r2SCAN meta-GGA gives Ba on Hf's site next to interstitial F in monoclinic HfO2 in P21/c (remark: Ba_Hf–F_i can rearrange into a lower defect; the host may rearrange around Ba_Hf(0); F_i can rearrange into a lower defect) an Eb (energy cost of separating the pair) for (Ba(Hf)–Fᵢ)[−] formed from Ba(Hf)[0] + Fᵢ[−] of 1.77 eV. r²SCAN with HSE06 band edges predicts that a H interstitial defect (Hᵢ) in Bi₂Se₃O₁₀ in C2/c (at the chemical potentials of the host's decomposition phases) has a defect formation enthalpy with the Fermi energy at midgap of 1.08 eV. r²SCAN+rVV10 with HSE06 band edges gives Se vacancy in Zn3Te2Se in Cc (in the growth that favours it most) a formation energy in the -4 charge state with the Fermi level at the valence band maximum of 10.75 eV. r2SCAN meta-GGA gives a Sn₂MgO₃(100) slab in Pnma (O termination above O and Sn, from the bulk band edges) an E_vac − E_CBM of 3.2 eV. r²SCAN with HSE06 band edges gives Be on B's site in SrB2S4 in P21/c (site 4e at 0.47 0.58 0.57) (remark: further charges may be stable) an emission linewidth at 300 K for electron capture by the 0 charge state of 0.43 eV. r2SCAN meta-GGA predicts that an Au₂BaO₄(001) slab in I4₁/a (a half layer of Au termination above 2 O) has a height of occupied surface states above the valence-band maximum (VBM) of 0.90 eV, a surface LUMO depth below the bulk conduction band minimum of 0.35 eV and an azimuthally averaged tensile surface stress of -0.5 N/m. HSE06 hybrid DFT gives a chalcopyrite magnesium germanium phosphide(101) slab (a half layer of P termination above Mg, from the bulk band edges) an E_vac − E_CBM of 3.0 eV. r2SCAN meta-GGA gives Au interstitial migration in corundum aluminum oxide in R3̄c (singly positive) a 3D migration barrier of 1.22 eV. r2SCAN meta-GGA gives a random alloy of Fe3B0.5C0.5 in Pnma an average Fe–B bond length of 2.14 Å and an average Fe–C bond length of 2.11 Å. r²SCAN with HSE06 band edges predicts that Ni replacing Sn (NiSn) in SnZn₂SiN₄ in Pmn2₁ (remark: further charges may be stable) has a no-phonon line energy for electron trapping by the defect in charge state 0 of 1.41 eV, a Franck–Condon relaxation energy on electron trapping by the 0 charge state of 0.25 eV, a mean energy of the phonons coupled to electron capture by a center of charge 0 of 77 meV, a Huang–Rhys factor (lower bound) for electron capture in the 0 charge state of 3.2, a classical CC-diagram barrier to nonradiative electron trapping by a defect of charge 0 of 1.38 eV and a PL peak position for radiative electron capture by the 0 charge state of 1.16 eV. HSE06 hybrid DFT gives C₅H₆O₇U in P2₁ a calculated Eg (monolayer) of 4.63 eV. r²SCAN with HSE06 band edges predicts that interstitial Cu in P2O5 in Fdd2 has a (+/2+) CTL above the VBM of 2.12 eV, a (+/2+) CTL below the CBM of 5.50 eV, a (−/+) CTL above the VBM of 5.05 eV and a (−/+) CTL below the CBM of 2.57 eV.